r2SCAN predicts that Mn₃CrP₄ in Pm has a mean voltage with Li down to 0.05 V of 0.69 V, a capacity for Li down to 0.05 V of 944 mAh/g and a change of volume with Li down to 0.05 V of 164 %.